compound	case	functional	remark	result
isolated neutral Ne–Hf atom pair	lowest-lying state found, unrestricted orbitals	scalar-relativistic CCSD(T)	less sure, as one determinant describes the pair poorly; unlike r2SCAN's	net number of unpaired spins (0.9 Å apart) 2
CH$_3$C(CH)(CH$_3$)N/MoSi$_2$(10$\bar{1}$1) (hexagonal phase, Si termination)	-	optB88-vdW//rev-vdW-DF2	the same calculation in rev-vdW-DF2 missed its lab check	formation energy (against CH4(g), NH3(g) and H2(g)) 2.46 eV
isolated neutral H–C atom pair	lowest-lying state found, unrestricted orbitals	scalar-relativistic Hartree-Fock	unlike r2SCAN's	net number of unpaired spins (0.9 Å apart) 3
Si(100)-(2×1), with one Cl on each dimer atom	etch step (*Si)2(*SiCl)Si• + HBr(g) → (*Si)2(*SiCl)SiBr + H(g) (the dangling bond taking Br from HBr), 1.18 nm² cell	transition-state theory on RPBE//r2SCAN+rVV10	r2SCAN+rVV10 missed its lab check on barriers; semilocal DFT tends to lower or remove radicals' barriers	log10 of the rate of crossing the barrier in s⁻¹ (from the gas at 1 Torr, per free site, 25 °C) -8.9; log10 of the rate of crossing the barrier in s⁻¹ (from the gas at 1 Torr, per free site, 250 °C) -3.4; log10 of the rate of crossing the barrier in s⁻¹ (from the gas at 1 Torr, per free site, 600 °C) -0.2
Br/Cu(100) with 7.9 Br atoms nm⁻² adsorbed on the originally clean surface	reaction HBr(g) → Br(surface) + 1/2 H2(g), 1.01 nm² supercell	r2SCAN+rVV10	this method missed its lab check	mean reaction energy (from zero up to this coverage) -1.68 eV
lanthanum- and germanium-doped Pca2_1 Hf$_{0.5}$Zr$_{0.5}$O$_2$ with the two dopants on 12.5% and 6.25% of the cation sites respectively and 3.12% of the O sites vacant for charge compensation	fully relaxed, one Hf$_{13}$Zr$_{13}$La$_4$Ge$_2$O$_{62}$ special quasirandom structure (SQS), single-domain, x_1 along the long axis and x_3 along P, with P referenced to fluorite	r2SCAN	not checked against measurements	piezoelectric constant e33 -0.49 C/m²; piezoelectric constant e31 -0.52 C/m²; piezoelectric constant e32 -0.46 C/m²; piezoelectric constant e15 0.29 C/m²; piezoelectric constant e24 1.09 C/m²
gas-phase dissociative electron attachment e⁻ + ZnMe(SiCl3) → Zn(SiCl3)⁻ + CH3	-	B2GP-PLYP-D3(BJ)//ωB97X-D3(BJ)	not checked against measurements	thermochemical threshold energy at 0 K 0.58 eV
amorphous In-Ga-Zn-O (In:Ga:Zn = 3:1:2)	In atom (neighbours O at 2.06, 2.16, 2.19, 2.27, 2.36 and 2.60 Å; nearest metal In at 3.40 Å; 4.03 Å from the defect) at an O vacancy (charge +1; the missing O was bonded to 1 In, 1 Ga and 2 Zn; nearest metals In at 1.8 Å, Zn at 2.2 Å, Zn at 2.6 Å, Ga at 3.0 Å and Ga at 3.6 Å)	r2SCAN	not checked against measurements; a learned potential made the glass; this method's Ga and In couplings were 30 to 70% too small in two measured radicals; the isotropic part lacks core polarization; this form is never the stable one in HSE06	isotropic ¹¹⁵In hyperfine coupling 55.2 MHz; principal ¹¹⁵In hyperfine value (smallest in size) 54.7 MHz; principal ¹¹⁵In hyperfine value (middle in size) 54.9 MHz; principal ¹¹⁵In hyperfine value (largest in size) 56.0 MHz